{"formula": "SnSi4C", "sg": "P3m1, no. 156", "case": "-1% biaxial strain in the (0001) plane", "xc": "r2SCAN+rVV10", "V/N [Å³ per atom]": 17.8}
{"formula": "C7H5Cl2NO2", "sg": "P-1, no. 2", "case": "on the lattice of C7H5Br2NO2", "xc": "vdW-DF3-opt1", "calculated band gap [eV]": 2.70}
{"formula": "SnSi6C3Ge4", "sg": "Cm, no. 8", "case": "+1.5% uniaxial strain along [100], other dimensions held", "xc": "GGA-PBEsol", "calculated band gap [eV]": 0.00}
{"formula": "CoCu7", "sg": "Fm-3m, no. 225", "xc": "GGA-PBEsol", "remark": "not the ground state", "calculated band gap [eV]": 0.00}
{"formula": "C12H20CoN2O12", "sg": "C2/m, no. 12", "xc": "r2SCAN+SOC", "calculated band gap [eV]": 1.26}
{"formula": "Zr3Co2Cu3", "sg": "P-62m, no. 189", "case": "-1.5% uniaxial strain along [0001]", "xc": "r2SCAN meta-GGA", "mean lateral strain ε_lat [%]": 0.597}
{"formula": "WMo", "sg": "Cmm2, no. 35", "case": "+3% biaxial strain in the (001) plane", "xc": "EAM (force field)", "total energy per atom referenced to zero strain [meV/atom]": 40.62, "average in-plane stress (tensile positive) [GPa]": 12.96}
{"formula": "CuPt", "sg": "Pmma, no. 51", "xc": "HSE06 hybrid DFT", "remark": "doubtful", "mean Fermi speed [10⁵ m/s]": 6.973}